DFT results

Within r2SCAN, a two-Si-coordinated N dangling bond with extra H near the interface of Si<sub>3</sub>N<sub>4</sub> and the polar faces of Al<sub>0.25</sub>Ga<sub>0.75</sub>N (3.3 Å inside a-Si<sub>3</sub>N<sub>4</sub>, from interface 1, the metal face (0001) of Al<sub>0.25</sub>Ga<sub>0.75</sub>N against Si<sub>3</sub>N<sub>4</sub>) (remark: one site in one model; shallow levels aren't counted; a lower structure may be missing) is found to have a stable charge from the valence band maximum to the conduction band minimum of Al<sub>0.25</sub>Ga<sub>0.75</sub>N of 0.00 e.
Within HSE06 on r²SCAN geometries, an O atom (bonded to 2 In and 2 Ga; 3.18 Å from the defect) at an O vacancy (charge 0; the missing O was bonded to 2 In and 2 Ga; nearest metals In at 1.9 Å, Ga at 1.9 Å, Ga at 2.4 Å, In at 2.4 Å and In at 3.6 Å) in amorphous In-Ga-Zn oxide (In:Ga:Zn = 2:3:1) (remark: such values missed their lab check; a learned potential made the glass; the sign means little, as η is near 1) is found to have a ¹⁷O quadrupole coupling constant (C_Q) of 2.60 MHz.
A Cl dopant on an O site neighboring a La dopant on an Al site in α-Al<sub>2</sub>O<sub>3</sub> (R-3c, rhombohedral) (charge +1, atom: O with 4 Al at 1.89 to 2.13 Å and 1 La at 2.68 Å, 2.7 Å from the defect) was studied in PBEsol ΔSCF on r²SCAN geometries (remark: such values missed their lab check), where its O 1s core-level shift relative to the perfect crystal equals 0.37 eV.
the reaction AlH(CH3)2Cl* + NiCl* → Al(CH3)2Cl* + NiHCl* on Al-terminated NiAl(100) was studied in rev-vdW-DF2 (remark: further bonds break past the saddle), where its Al–H distance in the transition state, breaking bond equals 1.74 Å, its H–Ni distance in the transition state, forming bond equals 3.12 Å, its ν‡ (magnitude of the imaginary frequency, fixed slab) equals 206 1/cm, its net atomic Bader charges summed over the adsorbate in the transition state equals -2.96 e and its E<sub>ZPE</sub>(TS) − E<sub>ZPE</sub>(IS) equals -0.04 eV.